First-principles data

## TiFePtGa [F-43m]
r2SCAN results
mean Bader basin volume (Ti): 9.3 Å³
mean Bader basin volume (Fe): 13.1 Å³
mean Bader basin volume (Pt): 21.1 Å³
mean Bader basin volume (Ga): 12.5 Å³

## Y2Ni2Pt [Immm]
r2SCAN results
mean Bader basin volume (Y): 15.2 Å³
mean Bader basin volume (Ni): 17.0 Å³
mean Bader basin volume (Pt): 26.2 Å³

## K2Ag2SnS4 [P2/c]
r2SCAN+rVV10 results
mean Bader basin volume (K): 21.3 Å³
mean Bader basin volume (Ag): 21.3 Å³
mean Bader basin volume (Sn): 17.5 Å³
mean Bader basin volume (S): 29.9 Å³

## Rh3SiB [P21/m]
r2SCAN results
mean Bader basin volume (Rh): 14.7 Å³
mean Bader basin volume (Si): 9.7 Å³
mean Bader basin volume (B): 6.2 Å³

## Ba10As4O3 [I4/mmm]
r2SCAN+rVV10 results
mean Bader basin volume (Ba): 28.4 Å³
mean Bader basin volume (As): 47.5 Å³
mean Bader basin volume (O): 14.8 Å³

## RbMoF6 [Immm]
r2SCAN+U results
mean Bader basin volume (Rb): 27.2 Å³
mean Bader basin volume (Mo): 8.9 Å³
mean Bader basin volume (F): 16.8 Å³

## CH6N6O5 [P-1]
r2SCAN+rVV10 results
mean Bader basin volume (C): 4.3 Å³
mean Bader basin volume (H): 2.3 Å³
mean Bader basin volume (O): 14.3 Å³
mean Bader basin volume (N): 10.4 Å³

## AgAsSeS [Pm]
r2SCAN results
mean Bader basin volume (Ag): 20.2 Å³
mean Bader basin volume (As): 19.4 Å³
mean Bader basin volume (Se): 25.6 Å³
mean Bader basin volume (S): 23.8 Å³

## Ba2Zn6In [P-3m1]
r2SCAN results
mean Bader basin volume (Ba): 26.8 Å³
mean Bader basin volume (Zn): 20.6 Å³
mean Bader basin volume (In): 30.2 Å³

## Na6AmO6 [R-3]
r2SCAN results
mean Bader basin volume (Na): 8.8 Å³
mean Bader basin volume (Am): 13.9 Å³
mean Bader basin volume (O): 18.0 Å³

## Ba8RhAu2 [C2/m]
r2SCAN+rVV10 results
mean Bader basin volume (Ba): 51.7 Å³
mean Bader basin volume (Rh): 44.9 Å³
mean Bader basin volume (Au): 45.6 Å³

## KSbSeS [P-1]
r2SCAN+rVV10 results
mean Bader basin volume (K): 21.5 Å³
mean Bader basin volume (Sb): 28.2 Å³
mean Bader basin volume (Se): 38.2 Å³
mean Bader basin volume (S): 33.9 Å³

## CeGdCu2O2Te2 [P4mm]
r2SCAN results
mean Bader basin volume (Ce): 19.0 Å³
mean Bader basin volume (Gd): 16.3 Å³
mean Bader basin volume (Cu): 14.5 Å³
mean Bader basin volume (O): 13.1 Å³
mean Bader basin volume (Te): 32.8 Å³

## Hf2CoGa [P21/m]
r2SCAN results
mean Bader basin volume (Hf): 15.0 Å³
mean Bader basin volume (Co): 18.7 Å³
mean Bader basin volume (Ga): 20.4 Å³

## Ra2CaOsO6 [Fm-3m]
r2SCAN results
mean Bader basin volume (Ra): 25.4 Å³
mean Bader basin volume (Ca): 11.0 Å³
mean Bader basin volume (Os): 9.8 Å³
mean Bader basin volume (O): 13.3 Å³

## La4RhGe [C2/c]
r2SCAN results
mean Bader basin volume (La): 28.9 Å³
mean Bader basin volume (Rh): 26.2 Å³
mean Bader basin volume (Ge): 34.5 Å³

## YMg4Ni2 [P42/mnm]
r2SCAN results
mean Bader basin volume (Y): 18.8 Å³
mean Bader basin volume (Mg): 7.8 Å³
mean Bader basin volume (Ni): 41.9 Å³

## La3Fe2Si4 [C2/m]
r2SCAN results
mean Bader basin volume (La): 22.6 Å³
mean Bader basin volume (Fe): 15.4 Å³
mean Bader basin volume (Si): 23.0 Å³

## Cs3PrAc2Se6 [C2/m]
r2SCAN+rVV10 results
mean Bader basin volume (Cs): 39.7 Å³
mean Bader basin volume (Pr): 21.4 Å³
mean Bader basin volume (Ac): 26.3 Å³
mean Bader basin volume (Se): 41.8 Å³

## Y2MoO6 [P42/mnm]
r2SCAN results
mean Bader basin volume (Y): 12.6 Å³
mean Bader basin volume (Mo): 8.5 Å³
mean Bader basin volume (O): 14.6 Å³

## Ba6PtS5 [C2/m]
r2SCAN+rVV10 results
mean Bader basin volume (Ba): 27.5 Å³
mean Bader basin volume (Pt): 40.1 Å³
mean Bader basin volume (S): 37.0 Å³

## InB4O7 [Pmn21]
r2SCAN results
mean Bader basin volume (In): 16.9 Å³
mean Bader basin volume (B): 1.2 Å³
mean Bader basin volume (O): 11.4 Å³

## NH4ReCl6 [C2/c]
r2SCAN+rVV10 results
mean Bader basin volume (N): 15.2 Å³
mean Bader basin volume (H): 2.8 Å³
mean Bader basin volume (Re): 12.4 Å³
mean Bader basin volume (Cl): 27.2 Å³

## Y2PdSn2 [C2/m]
r2SCAN results
mean Bader basin volume (Y): 17.5 Å³
mean Bader basin volume (Pd): 25.0 Å³
mean Bader basin volume (Sn): 31.0 Å³